Computed values

Crystal & Space group & System & Method & Remark & Result & lab value \\
\hline
Au5Cu3 & P4/mmm & - & HSE06 & - & density of electronic states g(E) within roughly 0.2 eV on either side of the Fermi level 0.229 states/eV per atom & - \\
Pb3HgTe4 & Cmmm, orthorhombic & - & GFN1-xTB (tight binding) & - & bulk modulus K 87 GPa & - \\
CdHg2Mn2O5 & R3m, rhombohedral & - & CHGNet 0.3.0 (machine-learned potential) & without LO-TO splitting & top zone-centre optical mode 408 cm⁻¹ & - \\
CaPb2WO6 & C2/m & - & OFR2 & - & heat of formation -2.07 eV/atom & - \\
B5P3Sb2 & R3m & - & LDA & - & atomic volume 13.8 A^3/atom & - \\
Ag3Au3TaNbS8 & C222, orthorhombic & - & PET-MAD-S 1.6 (machine-learned potential) & - & shear sound speed (polycrystalline) 1.576 km/s; Debye temperature derived from elastic moduli 174.8 K & - \\
magnesium cyanamide & R-3m, rhombohedral & under biaxial strain of +1.5% in the (0001) plane & HSE12 & - & calculated lowest direct bandgap 6.141 eV & - \\
BeCd2Te3 & Cmc21 & - & PBEsol & - & atomic volume 29.4 A^3/atom & - \\
CsCl-type ScRu & - & - & LDA (VWN) & - & calculated band gap 0.00 eV & - \\
SrIn4Bi2 & C2/m & - & PBEsol & - & min. optical phonon freq. at Γ (imag. as negative) 39.32 cm⁻¹ & - \\
BaMgSF2 & P4mm & - & MS2 & - & atomic volume 18.6 A^3/atom & - \\
Sc3SeS2 & Cmcm, orthorhombic & - & HSE06 & - & atomic volume 18.7 A^3/atom & - \\
Ga7As4Sb3 & R3m, rhombohedral & at the lattice parameters of Al7As4Sb3 & HISS+SOC & doubtful: so small a gap may close between the k-points & calculated band gap 0.09 eV & - \\
Ta4WRu & P4/mmm, tetragonal & - & PBEsol & without LO-TO splitting & top zone-centre optical mode 206 cm⁻¹ & - \\
AlB4N5 & Imm2, orthorhombic & under biaxial strain of +2% in the (001) plane & r2SCAN & - & cell parameter a 2.710 Å; unit cell dimension b 13.67 Å; lattice parameter c 3.722 Å; mass density 3.378 g cm⁻³; mean NN distance 1.604 Å; d_min(B–first shell) 1.551 Å & - \\
germanium selenide & Pmn21, orthorhombic & - & rVV10 & - & mass density 5.124 g cm⁻³; mean NN distance 2.638 Å; cell parameter a 4.046 Å; unit cell dimension b 4.133 Å; lattice parameter c 5.876 Å; average Se-site bond length (3 nearest neighbors) 2.712 Å & GeSe (orthorhombic, Pnma): density = 5.52 g/cm³ \\
Sr4Zn & Pm-3m, cubic & at the lattice parameters of Sr4Ag & MS2 & doubtful & density of electronic states g(E) within roughly 0.2 eV on either side of the Fermi level 1.599 states/eV per atom & - \\
LaAu4Zn & F-43m, cubic & - & N12 & - & heat of formation -0.38 eV/atom & - \\
D022 niobium trialuminide & I4/mmm, tetragonal & - & r2SCAN & - & mass density 4.579 g cm⁻³; mean NN distance 2.711 Å; mean Nb–neighbor distance (12 nearest neighbors) 2.821 Å & NbAl3 (DO22, I4/mmm): density = 4.5 g/cm³ (approximate) \\
Ca2Os2SiGeC & Cm, monoclinic & - & r2SCAN+SOC & - & density of electronic states g(E) within roughly 0.4 eV on either side of the Fermi level 0.339 states/eV per atom; mixing enthalpy with respect to C2/m Ca2Os2Ge2C and C2/m Ca2Os2Si2C -2.045 meV atom⁻¹ & - \\
Sr2MnO3 & Immm, orthorhombic & +0.5% [010] uniaxial strain & r2SCAN & - & first-shell O bond distance (max.) 1.957 Å; ⟨ε⊥⟩ -0.119 % & - \\
KZrAsO5 & C2/c, monoclinic & - & r2SCAN & - & average As-site bond length (4 nearest neighbors) 1.694 Å & - \\
Sr2HgP2 & I4/mmm, tetragonal & - & PET-OMat-S (machine-learned potential) & without LO-TO splitting & top zone-centre optical mode 322 cm⁻¹ & - \\
NaTl2NbSe4 & I-42m, tetragonal & - & PET-MAD-S 1.6 (machine-learned potential) & - & heat of formation -0.88 eV/atom & - \\